Computed values

With r2SCAN+U, we obtain for Co2As2O5 (C2/c) an E_f of -1.20 eV atom⁻¹.